Simulation summary

[a collision-limit estimate on ωB97M-V//PBE0-D3(BJ)] gas-phase reaction BMe2(hmds) → BMe2 + hmds, hmds: bis(trimethylsilyl)amido (remark: not checked against measurements): log10 k_∞ (s⁻¹), upper bound, 200 °C = -37.8, log10 k_∞ (s⁻¹), upper bound, 300 °C = -27.4, log10 k_∞ (s⁻¹), upper bound, 400 °C = -20.1
[a collision-limit estimate on ωB97M(2)//PBE0-D3(BJ)] gas-phase reaction SiF3(O2CH) → SiF3 + O2CH (remark: not checked against measurements): log10 k_∞ (s⁻¹), upper bound, 200 °C = -38.9, log10 k_∞ (s⁻¹), upper bound, 300 °C = -28.8, log10 k_∞ (s⁻¹), upper bound, 400 °C = -21.7
[a collision-limit estimate on PBE0-D3(BJ)] gas-phase reaction [In(OMe)3]2 → 2 In(OMe)3 (remark: not checked against measurements): log10 k_∞ (s⁻¹), upper bound, 200 °C = -4.5, log10 k_∞ (s⁻¹), upper bound, 300 °C = -0.4, log10 k_∞ (s⁻¹), upper bound, 400 °C = 2.4
[a collision-limit estimate on CCSD(T)//PBE0-D3(BJ)] gas-phase reaction CrF2 → CrF + F (remark: not checked against measurements; a large T1 diagnostic): log10 k_∞ (s⁻¹), upper bound, 200 °C = -40.3, log10 k_∞ (s⁻¹), upper bound, 300 °C = -30.5, log10 k_∞ (s⁻¹), upper bound, 400 °C = -23.6
[a collision-limit estimate on r2SCAN-D4//PBE0-D3(BJ)] gas-phase reaction MoCl2(OiPr)3 → MoCl(OiPr)3 + Cl (remark: not checked against measurements): log10 k_∞ (s⁻¹), upper bound, 200 °C = -17.9, log10 k_∞ (s⁻¹), upper bound, 300 °C = -11.9, log10 k_∞ (s⁻¹), upper bound, 400 °C = -7.7
[a collision-limit estimate on r2SCAN-D4//PBE0-D3(BJ)] the gas-phase reaction BCl3(thf) → BCl3 + THF, thf: tetrahydrofuran (remark: not checked against measurements): log10 k_∞ (s⁻¹), upper bound, 200 °C = 11.3, log10 k_∞ (s⁻¹), upper bound, 300 °C = 12.5
[a collision-limit estimate on PBE0-D3(BJ)] gas-phase reaction GeCl3(OSiMe3) → GeCl3 + OSiMe3 (remark: not checked against measurements): log10 k_∞ (s⁻¹), upper bound, 200 °C = -25.6, log10 k_∞ (s⁻¹), upper bound, 300 °C = -17.7, log10 k_∞ (s⁻¹), upper bound, 400 °C = -12.1
[a collision-limit estimate on CCSD(T)//PBE0-D3(BJ)] gas-phase reaction Mo(CO)5 → Mo(CO)4 + CO (remark: not checked against measurements): log10 k_∞ (s⁻¹), upper bound, 200 °C = 1.6, log10 k_∞ (s⁻¹), upper bound, 300 °C = 4.5, log10 k_∞ (s⁻¹), upper bound, 400 °C = 6.5
[a collision-limit estimate on ωB97M-V//PBE0-D3(BJ)] gas-phase reaction WCl5(NHtBu) → WCl5 + NHtBu (remark: not checked against measurements; unsure, as CCSD(T) disagrees; spin-orbit coupling is treated only roughly): log10 k_∞ (s⁻¹), upper bound, 200 °C = -0.9, log10 k_∞ (s⁻¹), upper bound, 300 °C = 2.7, log10 k_∞ (s⁻¹), upper bound, 400 °C = 5.2
[a collision-limit estimate on PBE0-D3(BJ)] the gas-phase reaction In(NEtMe)3 → In(NEtMe)2 + NEtMe (remark: not checked against measurements): log10 k_∞ (s⁻¹), upper bound, 200 °C = -2.5, log10 k_∞ (s⁻¹), upper bound, 300 °C = 1.5, log10 k_∞ (s⁻¹), upper bound, 400 °C = 4.3
[a collision-limit estimate on r2SCAN-D4//PBE0-D3(BJ)] gas-phase reaction BCl2(StBu) → BCl2 + StBu (remark: not checked against measurements): log10 k_∞ (s⁻¹), upper bound, 200 °C = -25.3, log10 k_∞ (s⁻¹), upper bound, 300 °C = -17.5, log10 k_∞ (s⁻¹), upper bound, 400 °C = -12.0
[a collision-limit estimate on ωB97M(2)//PBE0-D3(BJ)] gas-phase reaction PtCl2 → PtCl + Cl (remark: not checked against measurements; spin-orbit coupling is treated only roughly; the program warned about an electronic state): log10 k_∞ (s⁻¹), upper bound, 200 °C = -20.3, log10 k_∞ (s⁻¹), upper bound, 300 °C = -13.8, log10 k_∞ (s⁻¹), upper bound, 400 °C = -9.2
[a collision-limit estimate on CCSD(T)//PBE0-D3(BJ)] gas-phase reaction Ru(C6H6)(chd) → Ru(C6H6) + chd, chd: 1,3-cyclohexadiene (remark: not checked against measurements): log10 k_∞ (s⁻¹), upper bound, 200 °C = -21.1, log10 k_∞ (s⁻¹), upper bound, 300 °C = -13.9, log10 k_∞ (s⁻¹), upper bound, 400 °C = -8.9
[a collision-limit estimate on r2SCAN-D4//PBE0-D3(BJ)] gas-phase reaction [Y(NCO)3]2 → 2 Y(NCO)3 (remark: not checked against measurements; the dimer is a loose pair): log10 k_∞ (s⁻¹), upper bound, 200 °C = -5.6, log10 k_∞ (s⁻¹), upper bound, 300 °C = -1.3, log10 k_∞ (s⁻¹), upper bound, 400 °C = 1.7
[a collision-limit estimate on ωB97M(2)//PBE0-D3(BJ)] gas-phase reaction In(iPr-fmd)3 → In(iPr-fmd)2 + iPr-fmd, iPr-fmd: N,N'-diisopropylformamidinato (remark: not checked against measurements): log10 k_∞ (s⁻¹), upper bound, 200 °C = -16.1, log10 k_∞ (s⁻¹), upper bound, 300 °C = -9.3, log10 k_∞ (s⁻¹), upper bound, 400 °C = -4.4
[a collision-limit estimate on CCSD(T)//PBE0-D3(BJ)] gas-phase reaction Hf(NMe2)(OMe)3 → Hf(NMe2)(OMe)2 + OMe (remark: not checked against measurements): log10 k_∞ (s⁻¹), upper bound, 200 °C = -36.1, log10 k_∞ (s⁻¹), upper bound, 300 °C = -26.5, log10 k_∞ (s⁻¹), upper bound, 400 °C = -19.8
[a collision-limit estimate on CCSD(T)//PBE0-D3(BJ)] gas-phase reaction NH2I → NH2 + I (remark: not checked against measurements): log10 k_∞ (s⁻¹), upper bound, 200 °C = -3.6, log10 k_∞ (s⁻¹), upper bound, 300 °C = -0.2, log10 k_∞ (s⁻¹), upper bound, 400 °C = 2.2
[a collision-limit estimate on PBE0-D3(BJ)] gas-phase reaction Sn(MeCp)2 → Sn(MeCp) + MeCp (remark: not checked against measurements): log10 k_∞ (s⁻¹), upper bound, 200 °C = -7.3, log10 k_∞ (s⁻¹), upper bound, 300 °C = -2.5, log10 k_∞ (s⁻¹), upper bound, 400 °C = 1.0
[a collision-limit estimate on CCSD(T)//PBE0-D3(BJ)] the gas-phase reaction NbI4 → NbI3 + I (remark: not checked against measurements): log10 k_∞ (s⁻¹), upper bound, 200 °C = -12.6, log10 k_∞ (s⁻¹), upper bound, 300 °C = -7.3, log10 k_∞ (s⁻¹), upper bound, 400 °C = -3.6
[a collision-limit estimate on ωB97M-V//PBE0-D3(BJ)] gas-phase reaction GeCl2(NH2)2 → GeCl2(NH2) + NH2 (remark: not checked against measurements): log10 k_∞ (s⁻¹), upper bound, 200 °C = -20.3, log10 k_∞ (s⁻¹), upper bound, 300 °C = -13.5, log10 k_∞ (s⁻¹), upper bound, 400 °C = -8.8
[a collision-limit estimate on PBE0-D3(BJ)] the gas-phase reaction HfBr → Hf + Br (remark: not checked against measurements; spin-orbit coupling is treated only roughly): log10 k_∞ (s⁻¹), upper bound, 200 °C = -29.0, log10 k_∞ (s⁻¹), upper bound, 300 °C = -21.4, log10 k_∞ (s⁻¹), upper bound, 400 °C = -16.1
[a collision-limit estimate on ωB97M(2)//PBE0-D3(BJ)] gas-phase reaction V(iPr)4 → V(iPr)3 + iPr (remark: not checked against measurements): log10 k_∞ (s⁻¹), upper bound, 200 °C = -2.6, log10 k_∞ (s⁻¹), upper bound, 300 °C = 1.3, log10 k_∞ (s⁻¹), upper bound, 400 °C = 4.1
[a collision-limit estimate on r2SCAN-D4//PBE0-D3(BJ)] gas-phase reaction Si(allyl)Cl3 → SiCl3 + allyl (remark: not checked against measurements): log10 k_∞ (s⁻¹), upper bound, 200 °C = -12.3, log10 k_∞ (s⁻¹), upper bound, 300 °C = -6.8, log10 k_∞ (s⁻¹), upper bound, 400 °C = -3.0
[a collision-limit estimate on ωB97M-V//PBE0-D3(BJ)] the gas-phase reaction [In(OEt)]2 → 2 In(OEt) (remark: not checked against measurements): log10 k_∞ (s⁻¹), upper bound, 200 °C = 1.5, log10 k_∞ (s⁻¹), upper bound, 300 °C = 4.5, log10 k_∞ (s⁻¹), upper bound, 400 °C = 6.6